{"formula": "amorphous InGaZnO4", "case": "O atom (bonded to 2 Ga and 1 Zn; 2.92 Å from the defect) at an O vacancy holding one H (charge -1; as H on metal; the missing O was bonded to 1 Ga and 3 Zn; nearest metals Zn at 1.8 Å, Zn at 1.9 Å, Zn at 2.0 Å, Ga at 3.0 Å and In at 3.3 Å)", "xc": "r2SCAN meta-GGA", "remark": "such values missed their lab check; a learned potential made the glass; it may ionize in a larger cell; metals trap two of the electrons, and in HSE06 such forms are almost never as stable as charge +1; the sign means little, as η is near 1", "C_Q (e²qQ/h) of ¹⁷O [MHz]": 4.77, "EFG tensor asymmetry": 0.91}
{"formula": "intermediate in the aqueous cleavage of the Ti-O bond of Ti(OH)3-OSi(OH)3 (a cluster model of a silicate of Ti) by H2O2 (keeping its O-O bond)", "case": "3 further explicit waters, etchant at 1 mol/L, a path on which the metal first binds the new group; at this point: with the bond whole and a new group other than water on the metal", "xc": "ωB97M-V/SMD//B3LYP-D4", "bond order (Wiberg) of the Ti–O linkage to the departing fragment": 0.14, "IAO-derived charge of the titanium center [e]": 1.50, "IAO charge on the leaving O [e]": -0.90}